Simulation summary

crystal, space group, functional, bulk modulus K [GPa]
Y₂NiPdSi, "Imm2, orthorhombic", PET-OMat-S (machine-learned potential), 101